DFT results

SnZnMg (F-43m) by DFT (PBEsol) => DOS within ~0.2 eV of E_F 0.236 states/eV per atom, mean Fermi velocity ⟨v_F⟩ 9.061 10⁵ m/s, arithmetic mean of the Voigt and Reuss shear moduli 25.11 GPa, polycrystalline Young's modulus (Hill) 65.46 GPa, second-order elastic constant C11 84.00 GPa, second-order elastic constant C12 41.15 GPa
columbium by DFT (PBE) => DOS within ~0.2 eV of E_F 1.544 states/eV per atom, mean Fermi velocity ⟨v_F⟩ 5.516 10⁵ m/s
full-Heusler InRh2Hf by DFT (LDA) => DOS within ~0.2 eV of E_F 0.831 states/eV per atom, mean Fermi velocity ⟨v_F⟩ 3.403 10⁵ m/s
B1 lanthanum monosulphide, (001)-plane biaxial strain: +2% by optB88-vdW => DOS within ~0.2 eV of E_F 0.515 states/eV per atom, mean Fermi velocity ⟨v_F⟩ 7.937 10⁵ m/s, strain energy 13.50 meV per atom, half-trace of the in-plane stress tensor (compression negative) 3.941 GPa